Simulation summary

Q: What does hybrid DFT (HSE06) give for a (100) slab of triclinic ordered Mg2In2.5Ga0.5 [P-1] (10.2 Å thick layer) (remark: doubtful: it includes the strain energy of another functional's geometry)?
A: The surface energy σ is 0.59 J/m².

Q: What does EAM (force field) give for the (100) surface of TiPt2Cu [I4/mmm] (7.8 Å film)?
A: The surface energy σ is 2.14 J/m².

Task: estimate the r²SCAN+SOC result for a (110) slab of orthorhombic Ag2SnTe3 (silver tin telluride) [Cmc21] (6.7 Å thick layer) (remark: doubtful: it includes the strain energy of another functional's geometry).
Answer: surface energy σ 0.25 J/m²

Task: estimate the hybrid DFT (HSE06) result for a (010) slab of orthorhombic Ir1 S1 Sb1 [Pca21] (6.0 Å thick layer).
Answer: surface energy σ 1.60 J/m²

Task: estimate the optB88-vdW result for a (311) slab of cubic Te [Pm-3m] (10.5 Å thick layer) (remark: doubtful: it includes the strain energy of another functional's geometry).
Answer: surface energy σ 0.38 J/m²

Q: What does mBEEF give for a (100) slab of monoclinic CsRbBi2S4 (cesium rubidium bismuth sulfide) [C2] (11.8 Å thick layer) (remark: doubtful: it includes the strain energy of another functional's geometry)?
A: The surface energy σ is 0.26 J/m².

Q: What does SevenNet-l3i5+D3(BJ) (machine-learned potential) give for the (010) surface of YGe2NbO6 [Amm2] (12.4 Å film)?
A: The surface energy σ is 0.73 J/m².

Task: estimate the DFT (r2SCAN) result for a (100) slab of orthorhombic In2 O8 Sn1 Te1 [Cmmm] (10.0 Å thick layer).
Answer: surface energy σ 2.24 J/m²

Q: What does DFT (PBEsol) give for a (110) slab of monoclinic intermetallic Mg3La4Co2 [P2/m] (6.6 Å thick layer)?
A: The surface energy σ is 1.04 J/m².

Task: estimate the rev-vdW-DF2 result for a (10-10) slab of bcc V (11.1 Å thick layer) (remark: doubtful: it includes the strain energy of another functional's geometry).
Answer: surface energy σ 2.90 J/m²
Experiment gives V (bcc, Im-3m) a mean surface energy of 2.5 J/m².

Q: What does DFT (r2SCAN) give for a (010) slab of orthorhombic Al5 As1 P1 Sb3 [Imm2] (8.4 Å thick layer)?
A: The surface energy σ is 0.69 J/m².

Task: estimate the MACE-MPA-0 (machine-learned potential) result for a (100) slab of tetragonal Ag2 Al1 B1 O4 [I-4] (7.2 Å thick layer).
Answer: surface energy σ 1.09 J/m²

Q: What does DFT (r2SCAN) give for a (100) slab of monoclinic Al6 As1 Sb5 [C2] (6.4 Å thick layer)?
A: The surface energy σ is 0.69 J/m².

Task: estimate the DFT (r2SCAN) result for a (11-20) slab of 15R-ZnS (5.7 Å thick layer).
Answer: surface energy σ 0.56 J/m²

Q: What does DFT (PBEsol) give for the (110) surface of Rh3Pd [P4/mmm] (3.8 Å film)?
A: The surface energy σ is 2.58 J/m².

Q: What does vdW-DF-C09 give for a (10-11) slab of rhombohedral intermetallic Ta2Nb5 [R-3m] (7.9 Å thick layer) (remark: doubtful: it includes the strain energy of another functional's geometry)?
A: The surface energy σ is 2.98 J/m².